Simulation summary

* otherwise H-covered Si(001)-2×1 with rebonded SB steps, reaction Si3H8(g) → SiH(SiH3)2* + H* (dissociative adsorption) at the two atoms of the upper terrace's last dimer (bare Si and bare Si), 4.73 nm² cell: r2SCAN+rVV10 (remark: this method missed its lab check on barriers) forward reaction barrier from the adsorbed state 0.19 eV, TS energy vs. separated reactants -0.26 eV, reverse barrier 2.26 eV, maximum uphill energy along the reaction pathway, from any state to any later one 0.19 eV
* α-cristobalite SiO$_2$(101) at a single-silanol coverage of 4.9 groups/nm², etch step (*NH)2(*O)SiF + H2O(g) → (*NH)2SiF(OH) + *OH (H2O breaking the Si-O back bond; NH in place of two of the site's O neighbours), cell area 1.63 nm²: RPBE//r2SCAN+rVV10 (remark: r2SCAN+rVV10 missed its lab check on barriers) ΔE‡ relative to the adsorbed reactants 2.07 eV, E$_{TS}$ (relative to separated reactants) 1.72 eV, reverse barrier 1.15 eV